compound	system	functional	remark	result
bare TiN (100) substrate	surface N atom (bonded to 5 Ti, and to C of the adsorbate; 0.1 Å below the adsorbate-free surface's top heavy atom) beside intact adsorbed CF, at a coverage of 0.86/nm²	RPBE ΔSCF on r2SCAN+rVV10 geometries	its lab check passed, but had no case like this; at best metastable, as a reacted form is lower	N 1s binding energy (referenced to the Fermi level, calibrated to one measured line) 397.97 eV; N 1s chemical shift referenced to the substrate's own N 1s line 0.75 eV
adsorbate-free Mo (110) facet	N atom (bonded to 2 C and Ta) of intact adsorbed Ta(NtBu)(NEt2)3, at a coverage of 0.65/nm²	RPBE ΔSCF on r2SCAN+rVV10 geometries	its lab check passed, but had no case like this	N 1s binding energy (referenced to the Fermi level, calibrated to one measured line) 397.94 eV
bare Cu(111)	N atom (bonded to 2 C and Ti; N-C 1.45 Å, N-Ti 1.94 Å) of intact adsorbed Ti(NMe2)4, coverage 0.67 per nm²	RPBE ΔSCF on r2SCAN+rVV10 geometries	its lab check passed, but had no case like this; the hole is probably overscreened in this small cell; a charge-transfer final state, so the main line may lie higher	N 1s binding energy (referenced to the Fermi level, calibrated to one measured line) 398.16 eV
OH-terminated amorphous HfO₂ (6.7 OH nm⁻²)	N atom (bonded to 2 C and Al, and to Hf of the surface) of intact adsorbed Al(NMe2)3, at a coverage of 0.84/nm²	HSE06 ΔSCF on r2SCAN+rVV10 geometries	its lab check passed, but had no case like this; one small patch, and a learned potential made the glass; at best metastable, as a reacted form is lower	N 1s core-level binding energy (CLBE, from the surface's pre-adsorption vacuum level, aligned to one measured peak) 402.97 eV